Computed values

PBEsol predicts that Cl diffusion along the coincidence interface of Rh(111) with Si-terminated 3C-SiC(111) (matched at 4:3 surface cells, rotated by 30°, SiC strained by 0.7% and 0.7%) (remark: the same calculation in r2SCAN missed its lab check; an idealized interface) has a migration barrier of the pair of substitutional Cl and a vacancy on Rh sites (along [-101]) of 2.40 eV and a migration barrier of the pair of substitutional Cl and a vacancy on Rh sites (along [1-21]) of 2.40 eV.